DFT results

Task: estimate the PET-OMat-S (machine-learned potential) result for tetragonal Zr₂AuGe₂ (space group P4/mbm, no. 127) (remark: without LO-TO splitting).
Answer: highest-frequency Γ mode without LO–TO splitting 267 1/cm

Task: estimate the optB88-vdW result for Cs3KRb2S6 (space group Imm2) (remark: doubtful).
Answer: hole effective mass mh* harmonically averaged over directions 2.982 m0

Task: estimate the r2SCAN result for the (100) surface of LaNiGe (space group P4/nmm) (10.5 Å film).
Answer: nearest-neighbor distance averaged over all atoms 2.547 angstrom, slab thickness between the outermost nuclei 8.742 angstrom and shortest interatomic distance 2.372 angstrom

Q: What does HSE06 give for a neutral Ga vacancy (VGa) (site 1 of 2) in orthorhombic Ga₂AlN₃ (space group C222₁, no. 20) (48 atoms per supercell, pure elements as reference) (remark: doubtful: it includes the strain energy of another functional's geometry)?
A: The formation enthalpy is 7.84 eV.

Q: What does r2SCAN give for the orthorhombic Mg₂YPd (001) surface (space group Cmcm, no. 63) (12.4 Å thick film)?
A: The work function Φ is 3.23 eV.

Q: What does r2SCAN give for Ag substituting for Pd in PdNiCuSn (space group Pmmm) (25% Ag)?
A: The unit cell dimension a is 3.706 angstrom, the cell parameter along the b axis is 3.834 angstrom, the lattice constant c is 4.046 angstrom, the mean distance between the dopant and its 12 nearest neighbours is 2.750 angstrom and the relative change in volume per atom is 1.381 %.

Q: What does HISS give for Yb on the Ca site (YbCa) in monoclinic ordered Sr₀.₅Ca₀.₅O₂ (space group C2, no. 5) (site fraction 1/9)?
A: The calculated widest gap in the density of states around EF is 2.354 eV and the calculated energy gap between occupied and unoccupied states is 2.354 eV.

Q: What does r2SCAN give for monoclinic HfVS₂Te₂ (space group P2/m, no. 10) (remark: doubtful: it includes the strain energy of another functional's geometry)?
A: The ΔHf is -0.98 eV atom⁻¹.